DFT results

With r2SCAN, we obtain for the (0001) surface of titanium sesquisulfide in R-3, No. 148 (terminated by half a layer of Ti, with 3 S beneath) an E_surf of 0.83 J m⁻². With r2SCAN, we obtain for the (111) surface of perovskite Ti3AlC (C-terminated, with Ti3Al beneath) a work function φ of 5.34 eV. With r2SCAN, we obtain for the (001) surface of Eu3Pd4As4 in Pmmm (ending in half a plane of Eu over As) an E_surf of 1.03 J m⁻². Calculations on a self-trapped electron in Al8SbAs7 in F-43m with r2SCAN (remark: no self-trapped carrier was found) yield a trapping energy of 0.00 eV. With r2SCAN, we obtain for a statistically disordered mixed crystal of Cu2ZnSi0.5Sn0.5S4 in Pmn21, No. 31 an average Si–S nearest-neighbor distance of 2.16 Å and an average Sn–S nearest-neighbor distance of 2.42 Å. With r2SCAN, we obtain for the (10-11) surface of Ba2LaSbO6 in R-3, No. 148 (terminated by half a layer of La, with O beneath) a Δz of surface La (positive away from the slab center) of -0.19 Å. With HSE06, we obtain for the (111) surface of alpha-sodamide (H-terminated, with H and N beneath, from the bulk band edges) an EA of 1.71 eV. With r²SCAN+rVV10, we obtain for the (10-10) surface of Sr3Te2Se in P-3m1, No. 164 (terminated by Sr (out of SrTe), with Te (out of SrTe) and SrSe beneath) an empty surface state depth below E_C of 0.47 eV and a tensile surface stress τ averaged over in-plane directions of -0.5 N/m. Calculations on V_In in In2MoO4(TeO3)2 in P21/c, No. 14 (site 4e at 0.18 0.74 0.13) with r²SCAN+rVV10 with HSE06 band edges yield an E(+/-) - E_VBM of 1.71 eV, an E_CBM - E(+/-) of 2.21 eV, an E(-/3-) - E_VBM of 1.83 eV and an E_CBM - E(-/3-) of 2.09 eV. With r2SCAN, we obtain for Ti3Se4 in C2/m, No. 12 a volume of 20.2 Å3/atom. Calculations on the (20-1) surface of MnC2O4·2H2O in C2/c, No. 15 (terminated by 2 H, with O beneath, from the bulk band edges) with r²SCAN+U+rVV10 yield a valence band maximum below the vacuum level of 5.07 eV. Calculations on interstitial H in MgZn3O4 in Pmn21 with DD-RSH-CAM (remark: further charges may be stable) yield an E(+/-) - E_VBM of 4.75 eV and an E_CBM - E(+/-) of 0.14 eV. With HSE06, we obtain for the (10-12) surface of SrMg2P2 in P-3m1, No. 164 (terminated by half a layer of Sr, with Mg beneath, from the bulk band edges) an EA of 1.57 eV. With r²SCAN+rVV10 with HSE06 band edges, we obtain for Br_Se in B1 calcium selenide (in the growth that favours it most) an energy of defect formation with the Fermi level at the gap centre of -1.24 eV. With r2SCAN, we obtain for the (111) surface of CsCl-type GdCd in Pm-3m (ending in half a plane of Cd over Gd) an E_surf of 1.09 J m⁻². With r²SCAN with HSE06 band edges, we obtain for La_Ga in β-gallium(III) oxide (site 4i at 0.34 0 0.19, in the growth that favours it most) a defect formation energy at the valence band maximum (q = 0) of 2.46 eV. With r²SCAN+rVV10 with HSE06 band edges, we obtain for CuInTe2 in I-42d a p-type pinning energy E_pin(p) − E_VBM of -0.34 eV and an E_C − E_F at the n-type dopability limit of 0.38 eV. Calculations on the (001) surface of Cr2XeF10 in P-1, No. 2 (F-terminated, with CrF, F, F, Xe and F beneath, from the bulk band edges) with r²SCAN+U+rVV10 yield an EA of 7.32 eV. With r2SCAN, we obtain for the (100) surface of Mg2ZnSeS2 in Cmc21, No. 36 (S-terminated, with Mg beneath, from the bulk band edges) an EA of 3.07 eV. Calculations on the (210) surface of RhSbS in P213 (ending in 2 Sb over 2 Rh, from the bulk band edges) with r2SCAN yield a valence band maximum below the vacuum level of 5.22 eV. Calculations on Al_Zr in zirconium dioxide in P42/nmc, No. 137 (in the growth that favours it most) with r²SCAN with HSE06 band edges yield an energy of defect formation with the Fermi level at the gap centre of 0.76 eV. With HSE06, we obtain for the (10-11) surface of C40 molybdenum disilicide (Si-terminated, with MoSi beneath, from the bulk band edges) a valence band maximum below the vacuum level of 4.50 eV. Calculations on the (001) surface of Y5Rh4Ir in P4/mmm, No. 123 (Y-terminated, with Ir beneath) with r2SCAN yield a work function φ of 3.55 eV. Calculations on a self-trapped hole in Ba4B2ON4 in Cmce with r2SCAN yield a trapping energy of 0.25 eV, an energy level above the valence band maximum of 0.82 eV and a distortion energy E_dist of 0.57 eV.